With HSE06, we obtain for a complex of a N monovacancy and a Ca-on-Ga substitution in GaN (charge +1, spin 1/2, about Cs symmetry, nucleus: Ga with 4 N at 1.92 to 1.99 Å, 5.31 Å from the atom with the most spin, mean of 2 alike) (remark: rough, as it's sensitive to the k-mesh; the isotropic part lacks core polarization) an isotropic ⁶⁹Ga hyperfine coupling a of 21.0 MHz and an axial ⁶⁹Ga hyperfine coupling b (A∥ = a + 2b) of 1.52 MHz.